Simulation summary

MoNiB (Pnma), (101) surface, no spin / DFT-r2SCAN / work function 4.92 eV
Zr8Co7Bi8 (Pm) / DFT-r2SCAN / volume 20.4 Å³ per atom
double perovskite WMgSr2O6 (I4/m), (101) slab / r2SCAN+rVV10 / surface energy 1.58 J/m²
Zn3CuY4 (Im-3m) / DFT-r2SCAN / computed band gap 0.00 eV
SnMgO3 (R3c) / HSE06 with spin-orbit coupling where it matters, over all directions / mean electron mass 0.33 electron masses
rock-salt ScSb (Fm-3m), (100) slab / DFT-r2SCAN / surface energy 0.59 J/m²
pyrochlore Lu2Ge2O7 (Fd-3m), (211) slab / DFT-r2SCAN / surface energy 2.22 J/m²
Li7Co(O2)8 (C2/m) / r2SCANh (remark: the magnetic order is undecided) / net moment 0.00 μB per atom
CaThP2O8 (Pmmn) / DFT-r2SCAN / energy of formation -3.21 eV per atom
Bi3O4F (I23) / DFT-PBEsol / energy of formation -1.46 eV per atom
Zn12CdMg11O24 (Pm) / DD-r2SCANH with spin-orbit coupling / computed band gap 5.00 eV
CaSn2RuS6O24 (R3) / r2SCANh / energy of formation -1.56 eV per atom
Sn2MnVSb2 (F222) / r2SCAN+rVV10 / net moment 0.40 μB per atom
Co2TaGe (I4/mmm), (111) surface / DFT-r2SCAN / surface energy 2.09 J/m²
Ca12Si3O20H4 (P-4) / DFT-PBEsol / density 3.15 g/cm³
pyrochlore Mn2Y2O7 / DFT-r2SCAN / energy of formation -2.95 eV per atom
Si (Pbam) / r2SCAN+rVV10 / density 2.29 g/cm³ / cohesive energy 4.77 eV/atom [experimental value: Si (Fd-3m): cohesive energy = 455.6 kJ/mol (heat of sublimation); Si (cubic, Fd-3m): density = 2.33 g/cm³ (298 K)]
Hf2N2S (P-3m1) / HSE06 with spin-orbit coupling / computed band gap 1.77 eV
Sb14Te3 (P-3m1) / r2SCAN+D4 / bulk modulus 20 GPa
K8Sr8PbSn7HCl38F (P1) / DFT-r2SCAN / energy above competing phases 33 meV/atom
Mo4CdHgCa2O16 (P-4) / r2SCAN+rVV10 / volume 12.6 Å³ per atom
TiAlYCaO6 (Pc) / DFT-r2SCAN / electronic permittivity 4.50 / lowest optical vibration at Γ 129 cm⁻¹ / highest vibration at Γ, with the longitudinal shift 783 cm⁻¹
PbHf2N (P6_3/mmc), (0001) slab / DFT-r2SCAN (remark: on the Hf side of (0001), with the saddle 0.63 eV below the gas) / barrier to splitting gaseous H2O in r2SCAN 0.00 eV
N-wollastonite (YSiO2N) (C2/c) / DFT-r2SCAN / shear modulus 70 GPa / Young's modulus 178 GPa